1. trigonal In3Sb2 (#164): r2SCAN+rVV10 N_5s(E_F) of In in states/(eV·In atom) 0.18, N_5p(E_F) of In in states/(eV·In atom) 0.20, N_5s(E_F) of Sb in states/(eV·Sb atom) 0.063, N_5p(E_F) of Sb in states/(eV·Sb atom) 0.18
2. SrPd2Zn2 (I4/mmm): DFT (r2SCAN) N_4d(E_F) of Sr in states/(eV·Sr atom) 0.39, N_4d(E_F) of Pd in states/(eV·Pd atom) 0.11, N_3d(E_F) of Zn in states/(eV·Zn atom) 0.005
3. monoclinic BiPd8Fe2 (#12): DFT (r2SCAN) N_3d(E_F) of Fe in states/(eV·Fe atom) 0.84, N_4d(E_F) of Pd in states/(eV·Pd atom) 0.31, N_6s(E_F) of Bi in states/(eV·Bi atom) 0.089, N_6p(E_F) of Bi in states/(eV·Bi atom) 0.40
4. tetragonal V5GeSi2 (#140): DFT (r2SCAN) N_3d(E_F) of V in states/(eV·V atom) 0.80, N_4s(E_F) of Ge in states/(eV·Ge atom) 0.004, N_4p(E_F) of Ge in states/(eV·Ge atom) 0.054, N_3p(E_F) of Si in states/(eV·Si atom) 0.059
5. monoclinic VZr2N2 (#12): DFT (r2SCAN) N_4d(E_F) of Zr in states/(eV·Zr atom) 0.31, N_3d(E_F) of V in states/(eV·V atom) 1.01, N_2p(E_F) of N in states/(eV·N atom) 0.087
6. tetragonal Pd2MgCa (#123): DFT (r2SCAN) N_3d(E_F) of Ca in states/(eV·Ca atom) 0.23, N_4d(E_F) of Pd in states/(eV·Pd atom) 0.13
7. orthorhombic In6Pd6Ca (#71): DFT (r2SCAN) N_3d(E_F) of Ca in states/(eV·Ca atom) 0.43, N_4d(E_F) of Pd in states/(eV·Pd atom) 0.45, N_5s(E_F) of In in states/(eV·In atom) 0.073, N_5p(E_F) of In in states/(eV·In atom) 0.61
8. tetragonal SnCu2LaSb (#129): DFT (r2SCAN) N_5p(E_F) of Sb in states/(eV·Sb atom) 0.071
9. orthorhombic In3MgCa2 (#69): DFT (r2SCAN) N_3d(E_F) of Ca in states/(eV·Ca atom) 0.42, N_5s(E_F) of In in states/(eV·In atom) 0.046, N_5p(E_F) of In in states/(eV·In atom) 0.38
10. tetragonal Al2Ni3V (#123): DFT (r2SCAN) N_3d(E_F) of V in states/(eV·V atom) 0.94, N_3d(E_F) of Ni in states/(eV·Ni atom) 0.49, N_3p(E_F) of Al in states/(eV·Al atom) 0.20
11. tetragonal Cu4Ni2Sc (#139): DFT (r2SCAN) N_3d(E_F) of Sc in states/(eV·Sc atom) 0.73, N_3d(E_F) of Ni in states/(eV·Ni atom) 0.62, N_3d(E_F) of Cu in states/(eV·Cu atom) 0.10
12. FePd5S (P4/mmm): DFT (r2SCAN) N_3d(E_F) of Fe in states/(eV·Fe atom) 0.77, N_4d(E_F) of Pd in states/(eV·Pd atom) 0.33, N_3p(E_F) of S in states/(eV·S atom) 0.43
13. orthorhombic MgBaAs2 (#42): r2SCAN+rVV10 N_5d(E_F) of Ba in states/(eV·Ba atom) 0.050, N_4s(E_F) of As in states/(eV·As atom) 0.001, N_4p(E_F) of As in states/(eV·As atom) 0.041
14. rhombohedral Sr12As6N (#148): r2SCAN+rVV10 N_4d(E_F) of Sr in states/(eV·Sr atom) 0.048, N_4s(E_F) of As in states/(eV·As atom) 0.004, N_4p(E_F) of As in states/(eV·As atom) 0.026, N_2p(E_F) of N in states/(eV·N atom) 0.031
15. monoclinic ZnCuBaP2 (#12): DFT (r2SCAN) N_5d(E_F) of Ba in states/(eV·Ba atom) 0.12, N_3d(E_F) of Cu in states/(eV·Cu atom) 0.26, N_3d(E_F) of Zn in states/(eV·Zn atom) 0.022, N_3p(E_F) of P in states/(eV·P atom) 0.48
16. tetragonal AgRh3La2Sb4 (#115): DFT (r2SCAN) N_5d(E_F) of La in states/(eV·La atom) 0.42, N_4f(E_F) of La in states/(eV·La atom) 0.099, N_4d(E_F) of Rh in states/(eV·Rh atom) 0.50, N_4d(E_F) of Ag in states/(eV·Ag atom) 0.064, N_5s(E_F) of Sb in states/(eV·Sb atom) 0.051, N_5p(E_F) of Sb in states/(eV·Sb atom) 0.27
17. Ag9In4 (P-43m): DFT (r2SCAN) N_4d(E_F) of Ag in states/(eV·Ag atom) 0.026, N_5s(E_F) of In in states/(eV·In atom) 0.060, N_5p(E_F) of In in states/(eV·In atom) 0.26
18. monoclinic Fe4ScB4 (#11): DFT (r2SCAN) N_3d(E_F) of Sc in states/(eV·Sc atom) 0.45, N_3d(E_F) of Fe in states/(eV·Fe atom) 0.77, N_2p(E_F) of B in states/(eV·B atom) 0.13
19. orthorhombic Am2Se2S (#63): r2SCAN+rVV10 N_6d(E_F) of Am in states/(eV·Am atom) 0.14, N_5f(E_F) of Am in states/(eV·Am atom) 1.48, N_4p(E_F) of Se in states/(eV·Se atom) 0.38, N_3p(E_F) of S in states/(eV·S atom) 0.23
20. cubic SnRhCoSc (#216): DFT (r2SCAN) N_3d(E_F) of Sc in states/(eV·Sc atom) 0.32, N_3d(E_F) of Co in states/(eV·Co atom) 0.21, N_4d(E_F) of Rh in states/(eV·Rh atom) 0.24, N_5s(E_F) of Sn in states/(eV·Sn atom) 0.019, N_5p(E_F) of Sn in states/(eV·Sn atom) 0.21
21. orthorhombic InMg2Sr5 (#55): DFT (r2SCAN) N_4d(E_F) of Sr in states/(eV·Sr atom) 0.75, N_5s(E_F) of In in states/(eV·In atom) 0.020, N_5p(E_F) of In in states/(eV·In atom) 0.71
22. Zr4PtAu (P4/mcc): DFT (r2SCAN) N_4d(E_F) of Zr in states/(eV·Zr atom) 1.11, N_5d(E_F) of Pt in states/(eV·Pt atom) 0.15, N_5d(E_F) of Au in states/(eV·Au atom) 0.10
23. HfNb2Ge (Cmcm): DFT (r2SCAN) N_5d(E_F) of Hf in states/(eV·Hf atom) 0.57, N_4d(E_F) of Nb in states/(eV·Nb atom) 0.61, N_4s(E_F) of Ge in states/(eV·Ge atom) 0.009, N_4p(E_F) of Ge in states/(eV·Ge atom) 0.12
24. tetragonal Zn4Pd4Mg5 (#87): DFT (r2SCAN) N_4d(E_F) of Pd in states/(eV·Pd atom) 0.11, N_3d(E_F) of Zn in states/(eV·Zn atom) 0.006
25. tetragonal Co3Zr2Mg (#123): DFT (r2SCAN) N_4d(E_F) of Zr in states/(eV·Zr atom) 0.43, N_3d(E_F) of Co in states/(eV·Co atom) 0.23
26. rhombohedral Mg8LaSr3 (#160): DFT (r2SCAN) N_4d(E_F) of Sr in states/(eV·Sr atom) 1.10, N_5d(E_F) of La in states/(eV·La atom) 1.74, N_4f(E_F) of La in states/(eV·La atom) 0.15
27. monoclinic FeNiZnLaO6 (#8): r2SCAN+U N_5d(E_F) of La in states/(eV·La atom) 0.002, N_4f(E_F) of La in states/(eV·La atom) 0.002, N_3d(E_F) of Zn in states/(eV·Zn atom) 0.002, N_3d(E_F) of Ni in states/(eV·Ni atom) 0.039, N_3d(E_F) of Fe in states/(eV·Fe atom) 0.063, N_2p(E_F) of O in states/(eV·O atom) 0.046
28. orthorhombic Zn5Pd6Cr (#65): DFT (r2SCAN) N_3d(E_F) of Cr in states/(eV·Cr atom) 0.65, N_4d(E_F) of Pd in states/(eV·Pd atom) 0.12, N_3d(E_F) of Zn in states/(eV·Zn atom) 0.006
29. tetragonal Ga4ZnPd3La2 (#115): DFT (r2SCAN) N_5d(E_F) of La in states/(eV·La atom) 1.07, N_4f(E_F) of La in states/(eV·La atom) 0.11, N_4d(E_F) of Pd in states/(eV·Pd atom) 0.27, N_3d(E_F) of Zn in states/(eV·Zn atom) 0.018, N_4s(E_F) of Ga in states/(eV·Ga atom) 0.053, N_4p(E_F) of Ga in states/(eV·Ga atom) 0.75
30. monoclinic La6NTe5 (#12): r2SCAN+rVV10 N_5d(E_F) of La in states/(eV·La atom) 1.02, N_4f(E_F) of La in states/(eV·La atom) 0.15, N_2p(E_F) of N in states/(eV·N atom) 0.034, N_5s(E_F) of Te in states/(eV·Te atom) 0.006, N_5p(E_F) of Te in states/(eV·Te atom) 0.083
31. orthorhombic CoMnP (#62): DFT (r2SCAN) N_3d(E_F) of Mn in states/(eV·Mn atom) 0.35, N_3d(E_F) of Co in states/(eV·Co atom) 0.39, N_3p(E_F) of P in states/(eV·P atom) 0.072
32. HfCuZn2 (F-43m): DFT (r2SCAN) N_5d(E_F) of Hf in states/(eV·Hf atom) 0.70, N_3d(E_F) of Cu in states/(eV·Cu atom) 0.091, N_3d(E_F) of Zn in states/(eV·Zn atom) 0.012